Computed values

1. ordered In0.5Ga0.5Sb [P3m1], under uniaxial strain of -1.5% in the [0001] direction: PBEsol energy relative to the unstrained structure 2.059 meV atom⁻¹, uniaxial tensile stress (negative in compression) -1.356 GPa
2. ordered Mg0.5Zn0.5Se [P3m1], (0001) plane strained biaxially by +2.4%, remaining dimensions unchanged: PBE energy relative to the unstrained structure 9.620 meV atom⁻¹, mean in-plane stress (negative in compression) 2.510 GPa
3. 1T-SnSSe, (0001)-plane biaxial strain: +0.8%: PBE+D3 energy relative to the unstrained structure 1.074 meV atom⁻¹, mean in-plane stress (negative in compression) 0.907 GPa
4. MoReTe4 [C2/m], under uniaxial strain of +2.4% in the [010] direction: rev-vdW-DF2 (remark: doubtful) energy relative to the unstrained structure 3.044 meV atom⁻¹
5. ordered GaP0.5As0.5 [P3m1], (0001)-plane biaxial strain: +1.5%: LDA energy relative to the unstrained structure 5.481 meV atom⁻¹, mean in-plane stress (negative in compression) 2.730 GPa
6. KMnP [P4/nmm], (001)-plane biaxial strain: -3%: PET-OMat-S (machine-learned potential) (remark: not the ground state) energy relative to the unstrained structure 7.877 meV atom⁻¹, mean in-plane stress (negative in compression) -1.589 GPa
7. Cr2VAs2I2 [C2/m], (001)-plane biaxial strain: -2%: PBEsol (remark: doubtful: the cells may differ in a second way, such as a distortion that only some of them made, so their differences needn't come from the stated change) energy relative to the unstrained structure 6.203 meV atom⁻¹, mean in-plane stress (negative in compression) 0.206 GPa
8. CuIn2Sn2 [C2/c], (100)-plane biaxial strain: -1%: SevenNet-l3i5 (machine-learned potential) energy relative to the unstrained structure 0.746 meV atom⁻¹, mean in-plane stress (negative in compression) -0.490 GPa